Calculated properties

When RuCp2 adsorbed on InP(100)-(2×2), ending in P dimers with one H each (coverage 0.72 per nm², intact) is calculated with r²SCAN+rVV10, the min. nonbonded d(H···In), H in adsorbate, In in surface is 3.12 Å and the largest Δd(Ru-C) on adsorption is 0.013 Å.